Simulation summary

| Compound | System | Theory | Remark | Formation energy spread (1σ) over sites at charge +2 [eV] | Formation energy spread (1σ) over sites at charge 0 [eV] |
|---|---|---|---|---|---|
| O vacancy that has trapped two H in amorphous In–Ga–Zn oxide of composition In:Ga:Zn = 10:1:1 | E_F − E_CBM = 0, vs. ½O2 and ½H2 | DD-PBE0 | a learned potential made the glass; not checked against measurements | 0.46 | 0.40 |